DFT results

We ran r2SCAN meta-GGA on a single interstitial Ag atom in a-AlN (net charge 0, mean of the cells) (remark: a learned potential made the glass; charge or spin leaves the guest in some cells) and found that its q_Bader(Ag) at the migration saddle is 0.07 e, its net spin moment at the migration saddle point is 1 μB, its dNN(Ag) at the migration transition state is 2.15 Å and its transition-state strain energy of the glass matrix for migration is 3.21 eV.
When a surface Ag atom (bonded to 9 Ag, and to O of the adsorbate; level with the adsorbate-free surface's top heavy atom) beside the adsorbed product of the step MoO2Cl2 → MoO2Cl* + Cl* on bare Ag(111) (coverage 0.87 per nm²) is calculated with r2SCAN on r2SCAN+rVV10 geometries (remark: the product may have lower forms), the Ag Bader charge (ground state) is 0.08 e and the Ag Bader charge (core-hole state, incl. hole charge) is 0.51 e.
When Ag diffusion via vacancies in orthorhombic dimolybdenum carbide (Pbcn) (substituting for Mo, with an Mo vacancy partner, cell setting a < c < b) is calculated with r2SCAN meta-GGA, the Bader atomic charge of silver in the transition-state configuration is 0.04 e, the transition-state silver magnetic moment is 0 μB, the transition-state relaxation volume is -5.1 Å3, the closest Ag-C contact in the saddle-point configuration is 2.23 Å and the closest Ag-Mo contact in the saddle-point configuration is 2.85 Å.
When Ag migration by the vacancy mechanism in IrO2 (P42/mnm) (on Ir's site, paired with a vacancy of Ir) is calculated with r2SCAN meta-GGA (remark: a structure wasn't relaxed in its final electronic state), the Bader atomic charge of silver in the transition-state configuration is 0.99 e, the transition-state silver magnetic moment is 0.06 μB, the transition-state relaxation volume is 6.6 Å3, the closest Ag-O contact in the saddle-point configuration is 2.06 Å and the closest Ag-Ir contact in the saddle-point configuration is 2.63 Å.